Computed values

Within HISS, (Sn_Ga + F) near the a-SiO2/a-InGaZnO4 interface (model 2) (z = 3.9 Å into amorphous InGaZnO4, with z = 0 at interface 1) (remark: one site in one model; shallow levels aren't counted) is found to have an equilibrium charge state over the entire bandgap of amorphous InGaZnO4 of 0.00 e.
a V_O + H + F complex near the a-Al2O3/a-InGaZnO4 interface (z = 1.5 Å into amorphous InGaZnO4, with z = 0 at interface 1) was studied in HSE06 (remark: one site in one model; shallow levels aren't counted), where its equilibrium charge state over the entire bandgap of amorphous InGaZnO4 equals 2 e.
Within HSE06, oxygen-vacancy–fluorine complex near the interface of an amorphous HfO2 film on amorphous InGaZnO4 (z = 1.9 Å into amorphous HfO2, with z = 0 at interface 1) (remark: one site in one model; shallow levels aren't counted) is found to have an equilibrium charge state over the entire bandgap of amorphous InGaZnO4 of 1 e.